DFT results

At the WC level, tin at the silicon position (SnSi) in beta-silicon carbide (site fraction 1/16) shows a calculated widest band gap in the vicinity of the Fermi level of 1.338 eV and a calculated E_LUMO − E_HOMO of 1.338 eV. Experiment gives undoped SiC (3C, F-43m) a band gap of 2.39 eV.